Computed values

Crystal & Symmetry & System & Functional & Remark & Result \\
\hline
Ti3GaN & P4/mbm & - & PET-OMAD-S (machine-learned potential) & - & volume 13.4 Å³ per atom \\
AuCu₂In₄(100) slab & C2/m & 10.7 Å thick film & HISS & doubtful: it includes the strain energy of another functional's geometry & surface energy 0.92 J/m² \\
NiCuAl₂ & Fm-3m & Fe_Al, 1/16 substitution & SOGGA & - & substitution energy 1.02 eV \\
Hf₂TiTe₉ & P-1 & - & PET-OMat-S (machine-learned potential) & doubtful: it includes the strain energy of another functional's geometry & formation energy -0.58 eV per atom \\
Pd₃InSn(100) slab & C2/m & 19.4 Å thick film & r²SCAN+rVV10 & - & density of states within about 0.2 eV of the Fermi level 0.312 states/eV per atom \\
Ba₅Sr₂Ca₅ & C2/m & V_Sr[0], 36 atoms/cell & PBEsol & - & density of states within about 0.4 eV of the Fermi level 1.508 states/eV per atom \\
Zr₃NiSi₃ & C2/m & - & vdW-DF-cx & - & density of states within about 0.4 eV of the Fermi level 0.499 states/eV per atom \\
Au₃Ag₂In & P-6m2 & - & vdW-DF-cx & - & density of states within about 0.4 eV of the Fermi level 0.295 states/eV per atom \\